ordered Hg0.5Zn0.5S (#8), +0.75% (010) biaxial strain
functional: DFT (r2SCAN)
longest center-to-vertex distance in the S coordination polyhedron: 2.568 Å
out-of-plane strain ε_⊥ for the (010) orientation: -0.765 %

TiMo2SnS8 (C2/m), -0.8% biaxial strain in the (001) plane
functional: DFT (r2SCAN)
longest center-to-vertex distance in the S coordination polyhedron: 2.612 Å
out-of-plane strain ε_⊥ for the (001) orientation: 0.392 %

CdMg2ZnS3Se (Cm), -1.2% biaxial strain in the (001) plane
functional: DFT (r2SCAN)
longest center-to-vertex distance in the S coordination polyhedron: 2.542 Å
out-of-plane strain ε_⊥ for the (001) orientation: 1.647 %

ordered Mo0.75W0.25S2 (#44), +0.75% strain applied along the [001] axis
functional: PBE+D3(BJ)
longest center-to-vertex distance in the S coordination polyhedron: 2.412 Å
average Poisson strain: -0.131 %

ordered SnS1.25Te0.75 (#8), -1.5% (100) biaxial strain
functional: PBE+D3(BJ)
longest center-to-vertex distance in the S coordination polyhedron: 2.646 Å
out-of-plane strain ε_⊥ for the (100) orientation: 1.563 %

ordered MoS0.25Se1.75 (#8), +0.8% strain applied along the [010] axis
functional: PBE+D3(BJ)
longest center-to-vertex distance in the S coordination polyhedron: 2.414 Å
average Poisson strain: -0.151 %

ordered GeS0.25Te0.75 (#6), +3% (010) biaxial strain
functional: r2SCAN+rVV10
longest center-to-vertex distance in the S coordination polyhedron: 2.540 Å
out-of-plane strain ε_⊥ for the (010) orientation: -1.395 %

lautite (CuAsS), +0.75% (001) biaxial strain
functional: DFT (PBEsol)
longest center-to-vertex distance in the S coordination polyhedron: 2.285 Å
out-of-plane strain ε_⊥ for the (001) orientation: -0.906 %